First-principles data

Ni in the Σ17 (410)[001] symmetrical tilt grain boundary of fcc Cu (substituting for Cu, 1.26 solute atoms per nm²) was studied in r2SCAN (remark: the solute's site lies off the boundary plane), where its shortest Ni-Cu distance equals 2.46 Å, its Bader charge of the Ni solute equals -0.07 e and its expansion normal to the boundary, relative to the clean one equals -0.02 Å.